{"compound": "rock-salt LaAs", "space_group": "Fm-3m", "system": "-0.5% uniaxial strain along [111]", "method": "rSCAN", "remark": "doubtful", "density of states within about 0.2 eV of the Fermi energy [states/eV per atom]": 0.038}
{"compound": "NiW2", "space_group": "Fm-3m", "method": "WC", "density of states within about 0.2 eV of the Fermi energy [states/eV per atom]": 1.211, "mean magnitude of the group velocity on the Fermi surface [10⁵ m/s]": 3.936}